First-principles data

With r2SCAN+rVV10, we obtain for ScLa2CaSe4 (No. 10) a density of states at the Fermi level of 0.50 per eV per atom.
With r2SCAN with spin–orbit coupling, we obtain for MgCeK2Se4 (No. 10) a spin-orbit-induced spin splitting in the valence band of 0.00 meV, a linear-in-k valence-band spin-splitting parameter of 0.00 eV Å, a spin splitting of the conduction band of 0.00 meV and a spin-splitting parameter α of the conduction band of 0.00 eV Å.
Calculations on SmPS4 (I41/acd) with r2SCAN yield a first-neighbor distance r(P–S) of 2.04 Å and a first-neighbor distance r(Sm–S) of 2.87 Å.
With r2SCAN, we obtain for RbAm(NH2)3 (C2/c) a formation energy per atom of -0.49 eV atom⁻¹.
Calculations on BiMgRb (No. 129) with HSE06 yield a calculated bandgap energy of 0.95 eV.
With r2SCAN, we obtain for In2Ir4LaGe4 (No. 121) a mean imaginary part of the interband dielectric function from 800 to 2500 nm of 6.1.
Calculations on MoRbCl6 (No. 8) with r2SCAN+U+rVV10 shifted to the HSE06 gap yield a n(0) of 2.12, an electronic dielectric constant of 4.50, an optical constant n at 589 nm of 2.84, an optical anisotropy Δn in the long-wavelength limit of 0.172, a birefringence at a wavelength of 589 nm of 0.603 and a direct absorption onset at α = 1 μm⁻¹ of 1.96 eV.
With HSE06, we obtain for Tl2MoSCl5 (I4mm) a calculated lowest direct bandgap of 2.11 eV.